compound  system  theory  remark  electron barrier height for polarization directed away from the interface [eV]  electron barrier Φe at the interface with positive bound polarization charge [eV]  p-type Schottky barrier with polarisation pointing away from the interface [eV]  p-type SBH (polarization into the interface) [eV]
tetragonal (P4mm) BaTiO3(001) sandwiched between SrO-terminated SrRuO3(001) electrodes under short-circuit conditions  TiO2-terminated film of 17 cation planes, cubic perovskite SrRuO3 electrodes coherently strained to the film, sharp interfaces, monodomain  HSE06 band edges on the r2SCAN+rVV10 line-up  this method missed its lab check  1.49  0.78  1.82  2.53
polar Pca2_1 HfO2(001) slab between the (110) faces of two tungsten electrodes shorted together  8 cation layers thick, bcc W strained to match the film, single domain with abrupt interfaces, polarization relative to cubic fluorite  TASK on r2SCAN+rVV10 geometries  the same calculation in HSE06 missed its lab check  2.42  2.74  3.44  3.12
polar o-phase (Pca21) ZrO2(001) with CoAl(110) top and bottom contacts shorted together  single-domain film of 8 cation layers, sharp interfaces, CoAl (CsCl structure) strained to the film lattice, P relative to cubic fluorite  PBEsol on r2SCAN+rVV10 geometries  the same calculation in HSE06 missed its lab check; the electrode is strained by up to 6.5%; sensitive to spin  1.03  1.75  2.82  2.11
a shorted capacitor of wurtzite Al0.75Sc0.25N (0001) between Ni(111) electrodes  8 cation planes thick, ordered alloy with zigzag chains of the rarer cation, fcc Ni strained to fit the film, abrupt single-domain model  PBEsol on r2SCAN+rVV10 geometries  the same calculation in HSE06 missed its lab check  1.76  2.04  1.83  1.55
polar Pca2_1 ZrO2(001) slab between the (110) faces of two tungsten electrodes shorted together  8 cation layers thick, bcc W strained to match the film, single domain with abrupt interfaces, polarization relative to cubic fluorite  LDA on r2SCAN+rVV10 geometries  the same calculation in HSE06 missed its lab check  1.35  1.45  2.46  2.36
wurtzite Al0.67Sc0.33N(0001) thin-film capacitor with its top and bottom Al(111) electrodes shorted together  8 cation planes thick, ordered alloy with zigzag chains of the rarer cation, fcc Al strained to fit the film, abrupt single-domain model, with 1/3 H added for each outermost cation at its top interface, polarized away from the top interface  LDA on r2SCAN+rVV10 geometries  the same calculation in HSE06 missed its lab check; an electrode reconstructed  0.74  0.85  2.09  1.97
polar o-phase (Pca21) HfO2(001) with RhAl(110) top and bottom contacts shorted together  single-domain film of 8 cation layers, sharp interfaces, RhAl (CsCl structure) strained to the film lattice, P relative to cubic fluorite  HSE06 band edges on the r2SCAN+rVV10 line-up  this method missed its lab check  2.47  2.85  3.70  3.32
tetragonal (P4mm) BaTiO3(001) sandwiched between SrO-terminated SrMoO3(001) electrodes under short-circuit conditions  TiO2-terminated film of 17 cation planes, cubic perovskite SrMoO3 electrodes coherently strained to the film, sharp interfaces, monodomain  spin-polarized r2SCAN+rVV10 on geometries relaxed without spin  the same calculation in HSE06 missed its lab check; carriers spilled into the film in r2SCAN+rVV10, so barriers and fields reflect a pinned band edge, not the interface  0.14  -0.28  2.07  2.49
w-GaN(0001) parallel-plate capacitor (RuAl(110) plates, shorted, V = 0)  film thickness 8 cation planes, CsCl-structured RuAl strained in-plane to match the film, atomically sharp interfaces, single-domain state  r2SCAN+rVV10  the same calculation in HSE06 missed its lab check; the electrode is strained by up to 7.6%; in GaN, electron barriers came out too high and hole barriers too low  0.88  1.29  1.43  1.03
w-GaN(0001) parallel-plate capacitor (WSi2(110) plates, shorted, V = 0)  8 cation planes thick, tetragonal WSi2 strained to fit the film, abrupt single-domain model  PBEsol with a finer k-mesh on r2SCAN+rVV10 geometries  the same calculation in HSE06 missed its lab check; the electrode is strained by up to 6.1%; an electrode reconstructed; a band edge may be pinned at the Fermi level; in GaN, electron barriers came out too high and hole barriers too low  0.29  1.11  1.59  0.78
short-circuited Ti(0001)/wurtzite Al0.67Sc0.33N(0001)/Ti(0001) capacitor  single-domain film 8 cation planes thick, less abundant cation ordered in zigzag chains, hexagonal close-packed titanium strained to match the film  TASK on r2SCAN+rVV10 geometries  the same calculation in HSE06 missed its lab check; an electrode reconstructed; an interface reacted  1.16  1.46  2.72  2.43
polar Pca2_1 Hf0.5Zr0.5O2(001) slab between the (110) faces of two molybdenum electrodes shorted together  8 cation planes thick, ordered alloy, bcc Mo strained to fit the film, abrupt single-domain model, polarization counted from cubic fluorite, with Ti in place of all the outermost cations at its top interface, polarized toward the top interface  TASK on r2SCAN+rVV10 geometries  the same calculation in HSE06 missed its lab check  2.10  2.41  3.26  2.94
tetragonal P4mm PbTiO3(001) ferroelectric capacitor with Rh(001) electrodes under short-circuit boundary conditions  17 cation planes thick, ending in PbO, fcc Rh strained to fit the film, abrupt single-domain model  PBEsol on r2SCAN+rVV10 geometries  the same calculation in HSE06 missed its lab check  0.86  0.64  0.85  1.06
TiB2(0001)/w-Al0.75Sc0.25N(0001)/TiB2(0001) junction in short circuit with B termination of both electrodes  film thickness: 8 cation planes, alloy order: zigzag minority-cation chains, electrodes: AlB2-type TiB2 strained to the film, interfaces: abrupt, single domain  RPBE on r2SCAN+rVV10 geometries  the same calculation in HSE06 missed its lab check; the electrode is strained by up to 6.8%  1.23  2.47  2.68  1.44
ferroelectric o-phase (Pca21) HfO2 (001) layer between two grounded C-terminated TaC (111) contacts  8 cation planes thick, rock-salt TaC strained to fit the film, single domain, polarization counted from cubic fluorite  LDA on r2SCAN+rVV10 geometries  the same calculation in HSE06 missed its lab check; an electrode reconstructed; an interface reacted  2.33  2.72  2.10  1.71
a shorted capacitor of polar (Pca21) ZrO2 (001) between Ti-ended TiN(111) electrodes  8 cation planes thick, rock-salt TiN strained to fit the film, abrupt single-domain model, polarization counted from cubic fluorite  RPBE on r2SCAN+rVV10 geometries  the same calculation in HSE06 missed its lab check; a band edge is near the Fermi level in r2SCAN+rVV10, so carriers may spill into the film  0.74  0.20  3.23  3.77